First-principles data

VW4Mo4 (space group Fmmm) | r²SCAN | ΔH_f: -0.05 eV/atom
TlHg3Cd3SnSb3Se12 (space group R3) | r2SCAN+rVV10 | ΔH_f: -0.40 eV/atom
NaCaLa6Al12Th8Si12O20 (space group R-3m) | r²SCAN | ΔH_f: -2.18 eV/atom
SbAsTe3 (space group P21/m) | r2SCAN+rVV10 | ΔH_f: -0.06 eV/atom
YSiS (space group P3m1) | r²SCAN | ΔH_f: -1.49 eV/atom
Na2TaH6 (space group P-62m) | r²SCAN | ΔH_f: -0.23 eV/atom
Cs3As7 (space group Cmc21) | r²SCAN | ΔH_f: -0.45 eV/atom
LiZrPtTl (space group F-43m) | r2SCAN+rVV10 | ΔH_f: -0.65 eV/atom
Ba4SrFeSb2O12 (space group I4/mmm) | r2SCAN+U | ΔH_f: -2.44 eV/atom
NH3OF4 (space group P1) | r2SCAN+rVV10 | ΔH_f: -1.30 eV/atom
SnO(SeO3) (space group Pc) | r2SCAN+rVV10 | ΔH_f: -1.21 eV/atom
BeZn3Al4Sb4Te4 (space group Pm) | r2SCAN+rVV10 | ΔH_f: -0.34 eV/atom
Y2IrAlH12 (space group R3m) | r2SCANh | ΔH_f: -0.47 eV/atom
Ta2O3Br3 (space group P4/mmm) | HSE | ΔH_f: -2.02 eV/atom
Cs2Hg3NiO6 (space group R-3) | r2SCAN+U | ΔH_f: -0.84 eV/atom
Pt2Au4Ga (space group P4/mmm) | r²SCAN | ΔH_f: -0.22 eV/atom
CaB2O4 (space group P21/c) | r²SCAN | ΔH_f: -2.91 eV/atom [measured: CaB2O4 (Pbcn): formation enthalpy = -2030.9 kJ/mol (single crystal, 298 K)]
Sr2AgInAsPH2 (space group R3m) | r²SCAN | ΔH_f: -0.64 eV/atom
GaVO4 (space group Pmn21) | r2SCAN+U | ΔH_f: -2.18 eV/atom
Cs3SrSiSe2S2I (space group P21/c) | r²SCAN | ΔH_f: -1.58 eV/atom
MgZnGe2As4 (space group I-4) | r²SCAN | ΔH_f: -0.28 eV/atom
TiGe7O16 (space group P2) | r²SCAN | ΔH_f: -1.97 eV/atom
Mg2HfZr3N6 (space group P-1) | r²SCAN | ΔH_f: -1.75 eV/atom
CdSnP2 (space group P-4m2) | r2SCAN+rVV10 | ΔH_f: -0.14 eV/atom [measured: CdSnP2 (I-42d): formation enthalpy = -89.8 kJ/mol]